r²SCAN predicts that Sc2AsS [I41/amd] has an E_form of -1.88 eV atom⁻¹.

HSE gives KNaNi2O4 [P1] an E_form of -1.27 eV atom⁻¹.

r²SCAN+U predicts that VCeO4 [I41/amd] has an E_form of -3.18 eV atom⁻¹.

r²SCAN predicts that SrCa3Al4Ge4 [P-6m2] has an E_form of -0.54 eV atom⁻¹.

r²SCAN+U predicts that MnCrVO6 [P21] has an E_form of -2.15 eV atom⁻¹.

rev-vdW-DF2 gives WKN2 [P4/nmm] an E_form of -0.51 eV atom⁻¹.

r²SCAN predicts that Sn2InPtIr2 [Amm2] has an E_form of -0.34 eV atom⁻¹.

r²SCAN+rVV10 predicts that AlBa2KTe4 [Pnma] has an E_form of -1.48 eV atom⁻¹.